First-principles data

Calculations on the point defect Ir_C in C [Fd-3m] (charge 0, spin 1/2, about C3v symmetry, nucleus: C with 4 C at 1.51 to 1.55 Å, 3.83 Å from the atom with the most spin, mean of 3 alike) with r²SCAN on HSE06 geometries (remark: in a test radical the isotropic part was over 25% off the all-electron value) yield an isotropic ¹³C hyperfine coupling constant of 39.9 MHz and an axial component b of the carbon-13 hyperfine tensor (A∥ = a + 2b) of 2.89 MHz.
Calculations on the point defect Co_Si in 3C-SiC (3C polytype, charge 0, spin 1/2, about Cs symmetry, nucleus: C with 3 Si at 1.85 to 1.86 Å and 1 Co at 1.94 Å, 1.94 Å from the atom with the most spin) with DD-PBE0 on HSE06 geometries yield an isotropic ¹³C hyperfine coupling constant of 28.9 MHz, an axial component b of the carbon-13 hyperfine tensor (A∥ = a + 2b) of 13.7 MHz and a Voronoi spin population of the atom of 0.123 electrons.
Calculations on the Ga_Al–C_N center in wurtzite AlN (charge +1, spin 1, about C1 symmetry, nucleus: C with 3 Al at 1.98 to 2.15 Å and 1 Ga at 2.00 Å, part of the defect and with the most spin) with HSE06 yield an isotropic ¹³C hyperfine coupling constant of 19.4 MHz, an axial component b of the carbon-13 hyperfine tensor (A∥ = a + 2b) of -28.9 MHz, a Voronoi spin population of the atom of 1.220 electrons, a Ns↑ − Ns↓ in the atom's PAW sphere of 0.028 electrons and a p-projected spin magnetization within the atom's PAW sphere of 0.636 electrons.
With DD-PBE0 on HSE06 geometries, we obtain for the C_B–C_B center in hexagonal BN (at the measured lattice, charge +1, spin 1/2, about C2v symmetry, nucleus: C with 3 N at 1.39 Å, part of the defect and with the most spin, mean of 2 alike) an isotropic ¹³C hyperfine coupling constant of 49.8 MHz, an axial component b of the carbon-13 hyperfine tensor (A∥ = a + 2b) of 40.5 MHz and a Voronoi spin population of the atom of 0.328 electrons.
With PBEsol on HSE06 geometries, we obtain for the Zr_Si–C_Si center in low quartz (SiO2) (charge +1, spin 1/2, about C1 symmetry, nucleus: C with 3 O at 1.25 to 1.30 Å, part of the defect, 2.61 Å from the atom with the most spin) an isotropic ¹³C hyperfine coupling constant of -0.42 MHz, an axial component b of the carbon-13 hyperfine tensor (A∥ = a + 2b) of 0.93 MHz and a Voronoi spin population of the atom of 0.001 electrons.
Calculations on the Sc_Hf–C_O center in polar orthorhombic HfO2 [Pca21] (charge 0, spin 1/2, on the O site with 3 Hf at a mean 2.10 Å, about C1 symmetry, nucleus: C with 1 O at 1.42 Å, 1 Sc at 2.21 Å and 3 Hf at 2.21 to 2.75 Å, part of the defect and with the most spin) with PBEsol on HSE06 geometries (remark: this charge is never the stable one; the electron may be partly the host's own) yield an isotropic ¹³C hyperfine coupling constant of 31.3 MHz, an axial component b of the carbon-13 hyperfine tensor (A∥ = a + 2b) of 50.9 MHz and a Voronoi spin population of the atom of 0.564 electrons.
Calculations on C on O's site next to Mg on Ga's site in β-Ga2O3 [C2/m] (charge 0, spin 1/2, on the O site with 3 Ga at a mean 1.91 Å and the Ga site with 6 O at a mean 2.00 Å, about C1 symmetry, nucleus: C with 1 O at 1.42 Å and 2 Ga at 1.93 to 2.02 Å, part of the defect and with the most spin) with HSE06 yield an isotropic ¹³C hyperfine coupling constant of 95.4 MHz, an axial component b of the carbon-13 hyperfine tensor (A∥ = a + 2b) of 66.4 MHz, a Voronoi spin population of the atom of 0.710 electrons, a Ns↑ − Ns↓ in the atom's PAW sphere of 0.026 electrons and a p-projected spin magnetization within the atom's PAW sphere of 0.356 electrons.